transition-state theory on r²SCAN+rVV10 predicts that the reaction Mo(CO)6 → Mo(CO)5* + CO at a full inhibitor layer of aniline (bound by aniline + OH* → C6H6N* + H2O; 4.5 per nm²) on amorphous Al₂O₃ surface bearing 7.2 OH groups per nm² (supercell area 1.11 nm², p_gas = 10 Pa) (remark: not checked against measurements; from a constrained structure, not a true saddle; one patch of a glass that a learned potential made; the final products' energy is unknown; the slab has a lower form; with estimated vibrations) has a log10 of the net rate per site in s⁻¹, ignoring competing reactions (150 °C) of -87.4, a log10 of the net rate per site in s⁻¹, ignoring competing reactions (250 °C) of -70.8 and a log10 of the net rate per site in s⁻¹, ignoring competing reactions (350 °C) of -59.4.
transition-state theory on r²SCAN+rVV10 predicts that the reaction [C6H5N]H* + Mo(NMe2)4 → [C6H5N]Mo(NMe2)3* + HNMe2 (Mo(NMe2)4 = tetrakis(dimethylamido)molybdenum) at a full inhibitor layer of aniline (bound by aniline → C6H6N* + ½ H2; 2.6 per nm²) on bare Mo(110) (1.54 nm² cell, gas at 10 Pa) (remark: not checked against measurements; with estimated vibrations) has a log10 of the net rate per site in s⁻¹, ignoring competing reactions (150 °C) of -16.1, a log10 of the net rate per site in s⁻¹, ignoring competing reactions (250 °C) of -14.1 and a log10 of the net rate per site in s⁻¹, ignoring competing reactions (350 °C) of -12.7.
transition-state theory on optB88-vdW//r²SCAN+rVV10 predicts that the reaction Hf(NMe2)4 → Hf(NMe2)3* + NMe2* (Hf(NMe2)4 = tetrakis(dimethylamido)hafnium) at a full inhibitor layer of 3-hexyne (bound by hexyne → C6H9* + ½ H2; 3.4 per nm²) on bare W(110) (1.48 nm² cell, gas at 10 Pa) (remark: not checked against measurements; from a constrained structure, not a true saddle; the final products' energy is unknown; with estimated vibrations) has a log10 of the net rate per site in s⁻¹, ignoring competing reactions (150 °C) of -41.6, a log10 of the net rate per site in s⁻¹, ignoring competing reactions (250 °C) of -35.0 and a log10 of the net rate per site in s⁻¹, ignoring competing reactions (350 °C) of -30.5.
transition-state theory on optB88-vdW//r²SCAN+rVV10 predicts that the reaction [C4H9S]* + AlMe2(OiPr) → Me* + [C4H9S]AlMe(OiPr) (AlMe2(OiPr) = isopropoxodimethylaluminium) at a full inhibitor layer of butanethiol (bound by BuSH → C4H9S* + ½ H2; 6.1 per nm²), less one molecule per cell, on bare Cu(111) (1.48 nm² cell, gas at 10 Pa) (remark: not checked against measurements; an unconfirmed saddle; the separated products may be too high; with estimated vibrations) has a log10 of the net rate per site in s⁻¹, ignoring competing reactions (150 °C) of -7.1, a log10 of the net rate per site in s⁻¹, ignoring competing reactions (250 °C) of -4.8 and a log10 of the net rate per site in s⁻¹, ignoring competing reactions (350 °C) of -3.3.
transition-state theory on optB88-vdW//r²SCAN+rVV10 gives the reaction O-H* + MoCl5 → O-MoCl4* + HCl at a full inhibitor layer of (dimethylamino)trimethylsilane (bound by SiMe3(NMe2) + H* → SiC3H9* + C2H7N; 2.8 per nm²), less one molecule per cell, on amorphous SiO2 with 4.1 OH per nm² (1.45 nm² cell, gas at 10 Pa) (remark: not checked against measurements; one patch of a glass that a learned potential made; the slab has a lower form; with estimated vibrations) a log10 of the net rate per site in s⁻¹, ignoring competing reactions (250 °C) of -1.5, a log10 of the net rate per site in s⁻¹, ignoring competing reactions (400 °C) of -1.3 and a log10 of the net rate per site in s⁻¹, ignoring competing reactions (550 °C) of -1.2.
transition-state theory on optB88-vdW//r²SCAN+rVV10 gives the reaction N-H* + Ta(NtBu)(NMe2)3 → N-Ta(NHtBu)(NMe2)3* (Ta(NtBu)(NMe2)3 = (tert-butylimido)tris(dimethylamido)tantalum) on amorphous Si₃N₄ film surface with NH₂ and NH site densities of 4.3 and 4.3 nm⁻², respectively (supercell area 1.16 nm², p_gas = 10 Pa) (remark: r2SCAN+rVV10 missed its lab check on sticking probabilities; crowded by its periodic images; its edge-sharing tetrahedra may be unusually reactive; one patch of a glass that a learned potential made; the product can fall back, so it assumes a further step that takes 1 s; the slab has a lower form; with estimated vibrations) a log10 of the net rate per site in s⁻¹, ignoring competing reactions (150 °C) of 1.4, a log10 of the net rate per site in s⁻¹, ignoring competing reactions (250 °C) of -2.1, a log10 of the net rate per site in s⁻¹, ignoring competing reactions (350 °C) of -4.5 and a log10 of the net rate per site in s⁻¹, ignoring competing reactions (450 °C) of -6.3.
transition-state theory on rev-vdW-DF2//r²SCAN+rVV10 predicts that the reaction RuO4 → RuO3* + O* at a full inhibitor layer of 1,3-dimethylimidazol-2-ylidene (bound by IMe → C5H7N2* + ½ H2; 3.8 per nm²) on clean Ru(0001) surface (supercell area 1.57 nm², p_gas = 10 Pa) (remark: not checked against measurements; from a constrained structure, not a true saddle; its electronic state is in doubt; the adsorbed precursor is ionized, so this holds only at about one per cell; the inhibitors move aside, over an unknown barrier; the top may be a constrained point on the way into the layer; with estimated vibrations) has a log10 of the net rate per site in s⁻¹, ignoring competing reactions (150 °C) of 4.0, a log10 of the net rate per site in s⁻¹, ignoring competing reactions (250 °C) of 3.1 and a log10 of the net rate per site in s⁻¹, ignoring competing reactions (350 °C) of 2.4.
transition-state theory on r²SCAN+rVV10 predicts that the reaction O-[C4H12NSi]* + MoO2Cl2 → O-MoOCl2(O[C4H12NSi])* at a full inhibitor layer of bis(dimethylamino)dimethylsilane (bound by SiMe2(NMe2)2 + H* → SiC4H12N* + C2H7N; 2.3 per nm²) on monoclinic ZrO₂(-111), hydroxylated (4.5 bridging OH per nm²) (supercell area 1.33 nm², p_gas = 10 Pa) (remark: not checked against measurements; from a constrained structure, not a true saddle; the product can fall back, so it assumes a further step that takes 1 s; the reference layer relaxed to a lower form; the top may be a constrained point on the way into the layer; with estimated vibrations) has a log10 of the net rate per site in s⁻¹, ignoring competing reactions (250 °C) of -16.3, a log10 of the net rate per site in s⁻¹, ignoring competing reactions (400 °C) of -15.9 and a log10 of the net rate per site in s⁻¹, ignoring competing reactions (550 °C) of -15.7.
transition-state theory on optB88-vdW//r²SCAN+rVV10 predicts that the reaction MoOF4 → MoOF3* + F* at a full inhibitor layer of acetylacetone (enol) (bound by Hacac → C5H7O2* + ½ H2; 3.4 per nm²), less one molecule per cell, on clean TiN(100) surface (supercell area 1.78 nm², p_gas = 10 Pa) (remark: not checked against measurements; its electronic state is in doubt; with estimated vibrations) has a log10 of the net rate per site in s⁻¹, ignoring competing reactions (250 °C) of 4.2, a log10 of the net rate per site in s⁻¹, ignoring competing reactions (400 °C) of 4.2 and a log10 of the net rate per site in s⁻¹, ignoring competing reactions (550 °C) of 4.1.
transition-state theory on HSE06-D3(BJ)//r²SCAN+rVV10 predicts that the reaction O-H* + SiMe3(NMe2) → O-SiMe3* + HNMe2 (SiMe3(NMe2) = (dimethylamino)trimethylsilane) on hydroxylated hexagonal La₂O₃(0001) (10.0 OH/nm²) (supercell area 1.20 nm², p_gas = 10 Pa) (remark: r2SCAN+rVV10 missed its lab check on sticking probabilities; the slab has a lower form; the surface has many forms, and lower ones may exist) has a log10 of the net rate per site in s⁻¹, ignoring competing reactions (150 °C) of -4.1, a log10 of the net rate per site in s⁻¹, ignoring competing reactions (250 °C) of -3.9, a log10 of the net rate per site in s⁻¹, ignoring competing reactions (350 °C) of -3.8 and a log10 of the net rate per site in s⁻¹, ignoring competing reactions (450 °C) of -3.7.
transition-state theory on HSE06-D3(BJ)//r²SCAN+rVV10 gives the reaction MoCl5 → MoCl4* + Cl* on model native oxide of W: a-WO₃, 4.1 OH nm⁻² (supercell area 1.46 nm², p_gas = 10 Pa) (remark: r2SCAN+rVV10 missed its lab check on sticking probabilities; one patch of a glass that a learned potential made; the product can fall back, so it assumes a further step that takes 1 s; the saddle may be that of another motion; with estimated vibrations) a log10 of the net rate per site in s⁻¹, ignoring competing reactions (150 °C) of -3.8, a log10 of the net rate per site in s⁻¹, ignoring competing reactions (250 °C) of -3.9, a log10 of the net rate per site in s⁻¹, ignoring competing reactions (350 °C) of -5.4 and a log10 of the net rate per site in s⁻¹, ignoring competing reactions (450 °C) of -6.5.
transition-state theory on ωB97M-V//r²SCAN+rVV10 gives the reaction O-H* + SiMe(NMe2)3 → O-SiMe(NMe2)2* + HNMe2 (SiMe(NMe2)3 = tris(dimethylamino)(methyl)silane) on amorphous HfO₂ surface bearing 6.7 OH groups per nm² (supercell area 1.19 nm², p_gas = 10 Pa) (remark: r2SCAN+rVV10 missed its lab check on sticking probabilities; one patch of a glass that a learned potential made) a log10 of the net rate per site in s⁻¹, ignoring competing reactions (150 °C) of -3.4, a log10 of the net rate per site in s⁻¹, ignoring competing reactions (250 °C) of -3.6, a log10 of the net rate per site in s⁻¹, ignoring competing reactions (350 °C) of -3.7 and a log10 of the net rate per site in s⁻¹, ignoring competing reactions (450 °C) of -3.7.
transition-state theory on rev-vdW-DF2//r²SCAN+rVV10 predicts that the reaction Hf(NMe2)4 → C8H23HfN4* + H* (by C-H scission; Hf(NMe2)4 = tetrakis(dimethylamido)hafnium) at a full inhibitor layer of butanethiol (bound by BuSH → C4H9S* + ½ H2; 5.4 per nm²) on clean Pt(111) surface (supercell area 1.67 nm², p_gas = 10 Pa) (remark: not checked against measurements; a higher saddle may lie on the way; a product has no bond to the surface, and might desorb; a surface atom is drawn up, over an unknown barrier; an unconfirmed saddle; assumes that the H is carried off; with estimated vibrations) has a log10 of the net rate per site in s⁻¹, ignoring competing reactions (150 °C) of -30.8, a log10 of the net rate per site in s⁻¹, ignoring competing reactions (250 °C) of -26.1 and a log10 of the net rate per site in s⁻¹, ignoring competing reactions (350 °C) of -22.9.
transition-state theory on HSE06-D3(BJ)//r²SCAN+rVV10 predicts that the reaction HfCp(NMe2)3 → Hf(C5H5)(NMe2)2* + NMe2* (HfCp(NMe2)3 = (cyclopentadienyl)tris(dimethylamido)hafnium) on amorphous MoO3 with 4.1 OH per nm² (a model of molybdenum's native oxide) (1.46 nm² cell, gas at 10 Pa) (remark: r2SCAN+rVV10 missed its lab check on sticking probabilities; a lower path may exist; an electron probably moves on adsorption; its electronic state is in doubt; one patch of a glass that a learned potential made; the path was followed in a higher electronic state; the product can fall back, so it assumes a further step that takes 1 s; with estimated vibrations) has a log10 of the net rate per site in s⁻¹, ignoring competing reactions (150 °C) of -0.4, a log10 of the net rate per site in s⁻¹, ignoring competing reactions (250 °C) of -2.1, a log10 of the net rate per site in s⁻¹, ignoring competing reactions (350 °C) of -4.5 and a log10 of the net rate per site in s⁻¹, ignoring competing reactions (450 °C) of -6.2.
transition-state theory on rev-vdW-DF2//r²SCAN+rVV10 predicts that the reaction HfCp2Cl2 → Hf(C5H5)2Cl* + Cl* (HfCp2Cl2 = dichlorobis(cyclopentadienyl)hafnium) on amorphous TiO₂ surface bearing 4.1 OH groups per nm² (supercell area 1.46 nm², p_gas = 10 Pa) (remark: this method missed its lab check on sticking probabilities; one patch of a glass that a learned potential made; the product can fall back, so it assumes a further step that takes 1 s) has a log10 of the net rate per site in s⁻¹, ignoring competing reactions (150 °C) of -1.8, a log10 of the net rate per site in s⁻¹, ignoring competing reactions (250 °C) of -4.3, a log10 of the net rate per site in s⁻¹, ignoring competing reactions (350 °C) of -6.0 and a log10 of the net rate per site in s⁻¹, ignoring competing reactions (450 °C) of -7.2.
transition-state theory on optB88-vdW//r²SCAN+rVV10 predicts that the reaction Si-H* + SiH4 → Si-SiH3* + H2 on Si(100)-(2×1) with H-Si-Si-H surface dimers (one H per dimer atom) (supercell area 1.18 nm², p_gas = 10 Pa) (remark: r2SCAN+rVV10 missed its lab check on sticking probabilities; with estimated vibrations) has a log10 of the net rate per site in s⁻¹, ignoring competing reactions (150 °C) of -25.3, a log10 of the net rate per site in s⁻¹, ignoring competing reactions (250 °C) of -20.1, a log10 of the net rate per site in s⁻¹, ignoring competing reactions (350 °C) of -16.5 and a log10 of the net rate per site in s⁻¹, ignoring competing reactions (450 °C) of -13.9.
transition-state theory on rev-vdW-DF2//r²SCAN+rVV10 gives the reaction Hf(NMe2)4 → C8H23HfN4* + H* (by C-H scission; Hf(NMe2)4 = tetrakis(dimethylamido)hafnium) at a full inhibitor layer of acetic acid (bound by AcOH → C2H3O2* + ½ H2; 6.8 per nm²) on clean Co(0001) surface (supercell area 1.47 nm², p_gas = 10 Pa) (remark: not checked against measurements; a product has no bond to the surface, and might desorb; assumes that the H is carried off; the inhibitors move aside, over an unknown barrier; with estimated vibrations) a log10 of the net rate per site in s⁻¹, ignoring competing reactions (150 °C) of -22.9, a log10 of the net rate per site in s⁻¹, ignoring competing reactions (250 °C) of -19.6 and a log10 of the net rate per site in s⁻¹, ignoring competing reactions (350 °C) of -17.3.
transition-state theory on rev-vdW-DF2//r²SCAN+rVV10 gives the reaction N-H* + Ru(tmm)(CO)3 → N-Ru(CO)3(tmm·H)* (Ru(tmm)(CO)3 = tricarbonyl(trimethylenemethane)ruthenium) on amorphous Si₂N₂O (1.7 NH₂/nm², 3.4 OH/nm², 3.4 NH/nm²) (supercell area 1.18 nm², p_gas = 10 Pa) (remark: this method missed its lab check on sticking probabilities; a lower path may exist; its edge-sharing tetrahedra may be unusually reactive; one patch of a glass that a learned potential made; the product can fall back, so it assumes a further step that takes 1 s; the slab has a lower form; with estimated vibrations) a log10 of the net rate per site in s⁻¹, ignoring competing reactions (150 °C) of -18.5, a log10 of the net rate per site in s⁻¹, ignoring competing reactions (250 °C) of -17.6, a log10 of the net rate per site in s⁻¹, ignoring competing reactions (350 °C) of -17.0 and a log10 of the net rate per site in s⁻¹, ignoring competing reactions (450 °C) of -16.6.